Calculations on tetraisopropoxohafnium adsorbed on a full inhibitor layer of butanethiol (bound by BuSH → C4H9S* + ½ H2; 6.1 per nm²), less one molecule per cell, on clean (111) facet of Cu (1.48 nm² cell) with r2SCAN+rVV10 yield a closest Hf···H contact, Hf of the molecule to H of an inhibitor of 3.22 Å, a precursor Hf height above the top non-hydrogen atom of the undisturbed layer of 2.7 Å and a net Bader charge on the adsorbed molecule of 0.01 e.